trigonal AlGaNP (P3m1) by PET-OMAD-S (machine-learned potential) => bulk modulus K 113 GPa
rhombohedral GePb4 (R-3m) by DFT-PBEsol => bulk modulus K 34 GPa
rhombohedral PbSiC2 (R3m), at the lattice parameters of SnSiC2 by SevenNet-l3i5 (machine-learned potential) => bulk modulus K 198 GPa
monoclinic CaLa2ZrO6 (calcium lanthanum zirconium oxide) (P2_1/c) by SevenNet-0+D3(BJ) (machine-learned potential) => bulk modulus K 127 GPa
trigonal YAl2N3 (yttrium aluminum nitride) (P-3m1) by PET-MAD-S 1.6 (machine-learned potential) => bulk modulus K 208 GPa
IrPtAgAl (P4mm) by DFT-PBE => bulk modulus K 162 GPa
rhombohedral ScNbC2 (scandium niobium carbide) (R-3m) by MACE-MPA-0 (machine-learned potential) => bulk modulus K 218 GPa
Ni by EAM (force field) => bulk modulus K 181 GPa [experiment: bulk modulus = 183 GPa (isothermal)]